[PBEsol on r2SCAN+rVV10 geometries] free-standing (100) slab of polar orthorhombic (Pca21) Hf0.5Zr0.5O2 with 4 cation layers, c as the polar axis, Hf layers alternating with Zr layers, each surface carrying 2 adsorbed H2O per 26 Å² (remark: not checked against measurements): excess energy over the bulk monoclinic (P21/c) polymorph and free H2O molecules at 0 K = 3.7 meV per cation, ΔE_bulk of the parent phase relative to the m-phase (P21/c) = 55.2 meV per cation
[one-shot HSE06 on r2SCAN+rVV10 orbitals and geometries] a free-standing (111) film of 5 cation layers cut from monoclinic (P21/c) HfO2, with 5 H2O taken up on each face per 49 Å² cell (remark: not checked against measurements): excess energy over the bulk monoclinic (P21/c) polymorph and free H2O molecules at 0 K = -85.6 meV per cation
[PBEsol on r2SCAN+rVV10 geometries] a free-standing (001) film of 6 cation layers cut from non-polar orthorhombic (Pbcn) ZrO2, indexed on a 5.0 × 5.6 × 5.2 Å cell, with 1 H2O taken up on each face per 28 Å² cell (remark: not checked against measurements; the Pbcn crystal isn't quite a minimum; it may have no barrier to the lower form; only metastable): excess energy over the bulk monoclinic (P21/c) polymorph and free H2O molecules at 0 K = 362.6 meV per cation